TiSn3O8 (Immm) | PBEsol | computed electronic band gap: 1.62 eV
orthorhombic ordered Mg0.375Zn0.625Te (Pmm2, orthorhombic), Pmm2-type order, 54% pairs of dissimilar atoms | HSE06@PBE | computed electronic band gap: 2.27 eV
Sc2GaAlN4 (P3m1), +1.6% biaxial strain in the (0001) plane, other dimensions held | PBEsol | computed electronic band gap: 2.43 eV
trigonal ordered Mg0.5Cd0.5S (P3m1, trigonal) | PBE0@PBE | computed electronic band gap: 3.69 eV
orthorhombic SnGeSi4 (Imm2, orthorhombic) | TASK | computed electronic band gap: 0.70 eV
orthorhombic In2AlAsSb2 (Imm2, orthorhombic), biaxial ε∥ = +2.4%, (100) plane | LDA | computed electronic band gap: 0.00 eV
hexagonal W6AlSiC4 (P-6m2, hexagonal) | LDA | computed electronic band gap: 0.00 eV
trigonal Hg6S5Se (P3m1, trigonal) | PBEsol+D3 | computed electronic band gap: 0.00 eV
monoclinic GaAlNP (Cm, monoclinic), biaxial ε∥ = -0.8%, (001) plane | r2SCAN | computed electronic band gap: 0.33 eV
MgZn5O6 (P3m1), +1% uniaxial strain along [1-100] | r2SCAN | computed electronic band gap: 1.47 eV
willemite-II Si3N4 (I-43d, cubic), biaxial ε∥ = -2.4%, (111) plane | PBE0@PBE | computed electronic band gap: 6.17 eV [measured: unstrained Si3N4 (amorphous): band gap 5.0 eV (stoichiometric)]
cubic CaTiO3 (Pm-3m, cubic), lattice parameters set to SrTiO3 values | PBEsol0 | computed electronic band gap: 3.86 eV [measured: unstrained CaTiO3 (perovskite): band gap 3.5 eV (approximate value)]
CuGaSiO4 (Cc), -1% biaxial strain in the (001) plane | r2SCAN | computed electronic band gap: 0.87 eV
MnPdCoNi5 (Pmm2) | PW91 | computed electronic band gap: 0.00 eV
monoclinic ordered Ge0.25Si0.75O2 (C2, monoclinic) | r2SCAN | computed electronic band gap: 5.70 eV
cubic perovskite LaAlO3 | GW (G₀W₀@PBE) | computed electronic band gap: 4.61 eV [measured: LaAlO3 (amorphous): band gap 5.6 eV]
TiSn3S8, sheet | PBEsol | computed electronic band gap: 0.41 eV
InTe, sheet | LDA | computed electronic band gap: 1.72 eV
HfVO4 (Pc), spins ferromagnetic | RPBE | computed electronic band gap: 0.00 eV
trigonal In2Al2N3Sb (P3m1, trigonal), biaxial ε∥ = -3%, (0001) plane | optB88-vdW | computed electronic band gap: 0.00 eV
CoNiSi4 (P4/mmm), -2% uniaxial strain along [001] | PBE | computed electronic band gap: 0.00 eV
wurtzite AlAs (P63mc, hexagonal), lattice parameters set to GaAs values | HSE06 | computed electronic band gap: 2.39 eV [measured: unstrained AlAs (F-43m): band gap 2.2 eV (298 K)]
Bi2SeS2, sheet | HSE06 | computed electronic band gap: 1.87 eV
calcite-type GaBO3 (R-3c), -1.5% uniaxial strain along [1-100] | GW (G₀W₀@PBE) | computed electronic band gap: 6.65 eV